DFT results

| Compound | System | Method | Remark | Net s spin on the atom (in its PAW sphere) [electrons] | Net p spin on the atom (in its PAW sphere) [electrons] | Net d spin on the atom (in its PAW sphere) [electrons] |
|---|---|---|---|---|---|---|
| amorphous InGaZnO4 of low density (5.24 g/cm³) | Ga atom (neighbours O at 1.78 and 1.91 Å; H at 1.71 Å; nearest metal Ga at 2.96 Å; 1.69 Å from the defect) with the most spin in its sphere at an O vacancy holding one H (charge 0; as H on metal; the missing O was bonded to 2 Ga and 1 Zn; nearest metals Ga at 1.7 Å, Ga at 1.8 Å, Zn at 3.1 Å, Zn at 3.4 Å and In at 3.8 Å) | HSE06 on r2SCAN geometries | a learned potential made the glass; this form is never the stable one in HSE06 | 0.101 | 0.113 | 0.008 |